DFT results

According to ωB97X-D3(BJ), gaseous CH2CH2OH has a dipole moment of 1.68 D.
At the rev-vdW-DF2 level, the reaction CH2CH* → CH2C* + H* on Si-terminated PtSi(011) (axes b < a < c) (remark: not checked against measurements; the surface itself rearranges) shows a reaction energy (each species adsorbed separately) of 0.80 eV.
According to HSE06 ΔSCF on r2SCAN+rVV10 geometries, a Br atom (bonded to Ge of the surface) of reacted HBr (split into Br (on Ge) and H (on Ge)) on clean (100) surface of germanium with p(2×2) ordering of buckled dimers (adsorption density 0.78 nm⁻²) (remark: its lab check passed, but had no case like this; other products may be lower) has a core-level Br 3d5/2 binding energy (from the vacuum level of the adsorbate-free surface, calibrated to one measured line) of 73.38 eV.
At the r2SCAN on r2SCAN+rVV10 geometries level, a C atom (in a molecule with no bond to the surface; bonded to H and 2 C) of intact adsorbed hexafluoroacetylacetone (enol) on OH-terminated amorphous SiO₂ (4.1 OH nm⁻²) (adsorption density 0.69 nm⁻²) (remark: one small patch, and a learned potential made the glass; the surface is metastable, as it has a lower form) shows a Bader charge of C (ground state) of 0.12 e, a Bader charge of C (with the core hole, counting its charge) of -1.24 e and an adsorbate's gain of Bader electrons with the core hole (which overstates the charge transfer) of 0.05.
According to transition-state theory on rev-vdW-DF2//r2SCAN+rVV10, HfCl4 adsorbed on a full inhibitor layer of butylphosphonic acid (bound by BuPO3H2 + OH* → PC4H10O3* + H2O; 3.3 per nm²) on amorphous HfO₂ surface with an OH density of 6.7 nm⁻² (A = 1.19 nm² per cell) (remark: not checked against measurements; it binds more strongly between the inhibitors; one patch of a glass that a learned potential made; rates may be too high at low temperature; with estimated vibrations) has a Arrhenius activation energy of molecular desorption (250 °C) of 0.88 eV, a log10 of the rate constant of molecular desorption in s⁻¹ (150 °C) of 7.0, a log10 of the rate constant of molecular desorption in s⁻¹ (250 °C) of 9.0 and a log10 of the rate constant of molecular desorption in s⁻¹ (350 °C) of 10.4.
At the DFT (PBEsol) level, orthorhombic sodium palladium silicide (NaPd₃Si₂) [Imm2] (r2SCAN-relaxed structure, c < a < b) shows a ballistic conductance per area (across the (001) plane) of 0.267 ×10¹⁵ S/m², a ballistic conductance per area (across the (100) plane) of 0.231 ×10¹⁵ S/m², a ballistic conductance per area (across the (010) plane) of 0.278 ×10¹⁵ S/m², a ballistic conductance per area (across the (110) plane) of 0.266 ×10¹⁵ S/m², a ballistic conductance per area (across the (101) plane) of 0.269 ×10¹⁵ S/m² and a ballistic conductance per area (across the (011) plane) of 0.275 ×10¹⁵ S/m².
According to r2SCAN+rVV10, an individual Mo adatom on Ru(0001) at +1.5% (tensile) in-plane biaxial strain has a distance to the nearest Ru atom (at the easiest hop's saddle) of 2.25 Å, a height above the clean surface's outermost atom (at the easiest hop's saddle) of 1.66 Å, a Bader charge (at the easiest hop's saddle) of 0.49 e and a magnitude of its Hirshfeld spin moment (at the easiest hop's saddle) of 0.00 μB.
At the RPBE ΔSCF on r2SCAN+rVV10 geometries level, a Si atom (in Cl2HSi; bonded to H and 2 Cl, and to O of the surface) of reacted SiHCl3 (split into Cl2HSi (on O) and Cl (on Mo)) on p(2×1)-O/Mo(110) (0.5 ML, threefold hollow) (adsorption density 0.89 nm⁻²) (remark: its lab check passed, but had no case like this; other products may be lower) shows a core-level Si 2p3/2 binding energy (from the Fermi level, calibrated to one measured line) of 102.71 eV.
At the r2SCAN+rVV10 level, the etch step *AlF3 + HF(g) → *AlF3-F + H (on 1 O) (HF splitting its H-F bond) on fluorinated α-Al2O3(1-102), with 8.2 terminal F and 8.2 bridging F per nm² (simulation cell of 1.22 nm²) (remark: the saddle covers only a later part of the step; the surface is metastable, as it has a lower form; charges from the smooth valence density) shows a total Bader charge of the atoms that came from the gas (at the transition state) of -0.07 e.
At the LDA + Landauer transport level, the L12 Al₃Sc Σ5 (310)[001] symmetric tilt boundary with Ti replacing Al (solute coverage 1.89 atoms/nm²) (remark: the same calculation in r2SCAN missed its lab check on pure metals' clean boundaries; what a magnetic solute adds depends strongly on the functional; the functionals differ on the solute's moment; may not be converged; its magnetic state is unsure) shows a specific resistance added to the clean boundary's of 0.090 fΩ m², a specific resistance of 1.86 fΩ m², a mean electron reflection probability of 51.9 % and a Landauer conductance per area of 0.2788 ×10¹⁵ S/m².
At the HSE06 (partly with r2SCAN force constants) + T-matrix and Boltzmann transport level, oxygen vacancies in alpha-Ga₂O₃ [R3̄c] (charge +2, defect conc. 1E20 cm-3, w/o free-carrier scattering) (remark: the same calculation in r2SCAN missed its lab check on dopants that give free carriers; the defect's scattering is probably a little low; the change in the bonds probably reaches beyond the atoms calculated; a lower structure may have been missed; this charge state may not be the stable one) shows a mean phonon-defect scattering rate (1.5 THz) of 4.5 ns⁻¹, a mean phonon-defect scattering rate (2 THz) of 16 ns⁻¹, a mean phonon-defect scattering rate (3 THz) of 81 ns⁻¹, a mean phonon-defect scattering rate (4 THz) of 84 ns⁻¹, a mean phonon-defect scattering rate (6 THz) of 68 ns⁻¹ and a mean phonon-defect scattering rate (8 THz) of 140 ns⁻¹.
At the HSE06 on r2SCAN+rVV10 geometries level, polar orthorhombic (Pca21) ZrO2 with Al on 3.12% of the cation sites, Y on 3.12% of the cation sites and compensating vacancies on 1.56% of the O sites (stress-free, one quasi-random Zr30AlYO63 cell, lowest unconstrained path found for polarization reversal in 32 formula units) shows a calculated band gap (at the transition state) of 5.49 eV.
According to r2SCAN-D4//ωB97X-D3(BJ), the gas-phase dissociative ionization e⁻ + Mo(NtBu)2Me → Mo(NtBu)Me + NtBu⁺ (rearranged) + 2 e⁻ (remark: not checked against measurements; the double hybrid and the other functionals disagree) has a thermochemical threshold energy at 0 K of 10.64 eV.
According to r2SCAN+rVV10, the removal of one surface atom as CoF3(g) on initially bare CoSi2(111), ending in a Si-Co-Si trilayer, after adsorbing 16.4 F per nm² (1.10 nm² cell) (remark: not checked against measurements; a rebuilt layer, which a real surface needn't reach; an upper bound; r2SCAN+rVV10's magnetism here may be an artefact) has a removal energy (at the easiest site found, with any ligands taken from the surface) of 6.66 eV.
According to ωB97M-V/SMD//B3LYP-D4, the first transition state in the aqueous cleavage of the In-O bond of In(OH)2(H2O)-OGa(OH)2(H2O) (a cluster model of an oxide of In, Ga, Zn or Sn, such as IGZO or ITO) by HF with H3O⁺ (3 further explicit waters, etchant at 1 mol/L, its parts already together, a path on which the metal first binds the new group; at this point: In-F forms) has a In-O Wiberg bond order (bond to the leaving group) of 0.34, an intrinsic atomic orbital charge on the central In of 1.65 e, an intrinsic atomic orbital charge on the leaving O of -0.85 e and a In-F Wiberg bond order (forming bond) of 0.17.
At the ωB97M-V/SMD//B3LYP-D4 level, the second intermediate in the aqueous cleavage of the Si-O bond of Si(OSi(OH)3)2F-OSi(OH)3 (a cluster model of SiO2) by HF (3 further explicit waters, etchant at 1 mol/L, associative path; at this point: adduct) shows a Si-O Wiberg bond order (bond to the leaving group) of 0.31, an intrinsic atomic orbital charge on the central Si of 2.01 e and an intrinsic atomic orbital charge on the leaving O of -0.86 e.